Computed values

[HSE] m-zirconia, substitutional rhenium impurity at the zirconium site (ReZr): shortest Re–O bond length, q = -3 = 2.05 Å, displacement of Re from the lattice site in charge state -3 = 0.69 Å
[r²SCAN] YAG (YAG) in Ia3̄d, #230, substitutional rhenium impurity at the aluminum site (ReAl), Wyckoff 16a site, 6-fold coordinated by O, mean neighbour distance 1.92 Å: shortest Re–O bond length, q = -2 = 2.12 Å, displacement of Re from the lattice site in charge state -2 = 0.35 Å
[HSE] macedonite (lead titanate), substitutional rhenium impurity at the titanium site (ReTi): shortest Re–O bond length, q = +3 = 1.72 Å, displacement of Re from the lattice site in charge state +3 = 0.24 Å, shortest Re–O bond length, q = +2 = 1.70 Å, displacement of Re from the lattice site in charge state +2 = 0.22 Å, shortest Re–O bond length, q = +1 = 1.78 Å, displacement of Re from the lattice site in charge state +1 = 0.26 Å
[DD-RSH-CAM] rhombohedral YOF in R-3m, Re on Y's site: shortest Re–O bond length, q = -2 = 2.00 Å, displacement of Re from the lattice site in charge state -2 = 1.14 Å, shortest Re–O bond length, q = -3 = 2.07 Å, displacement of Re from the lattice site in charge state -3 = 1.21 Å, shortest Re–O bond length, q = -4 = 2.14 Å, displacement of Re from the lattice site in charge state -4 = 1.31 Å